Computed values

crystal	space group	case	functional	result	measured
delafossite copper aluminum oxide	R-3m, #166	-	r²SCAN+rVV10	crystallographic density Dx 5.18 g/cc; energy relative to the most stable decomposition products -20 meV atom⁻¹; atomization energy per atom 5.72 eV per atom	density = 5.06 g/cm³ (delafossite)
Ba12Zn11PdZr2S28	Fmm2	(110) surface	r²SCAN	surface energy γ 0.7 J/m^2	-
BaZn2P2	I4/mmm	(102) surface	r²SCAN	surface energy γ 0.6 J/m^2	-
alpha-titanium	-	(10-12) surface	r²SCAN	work function 3.5 eV	Ti (P63/mmc): work function = 4.1 eV (approximate value, photoelectric threshold)
Ir6BeZnGa4	P4mm, #99	(001) surface	GGA-PBEsol	surface energy γ 2.0 J/m^2	-
Ca4Zn2As2Te3	P-3m1, #164	-	r²SCAN+rVV10	shear elastic modulus 32 GPa; Young's modulus of elasticity 80 GPa	-
Zr5PdSn3	P63/mcm, #193	-	r²SCAN	crystallographic density Dx 7.88 g/cc; energy relative to the most stable decomposition products 29 meV atom⁻¹; atomization energy per atom 5.36 eV per atom; D(EF) 0.71 per eV per atom	-
copper(II) tantalate	Immm, #71	-	r²SCAN	site magnetic moment (max.) 0.67 Bohr magnetons; saturation magnetisation μ_0M_s 0.00 T; FM stabilisation energy against the most favourable competing order -8.3 meV per magnetic atom	-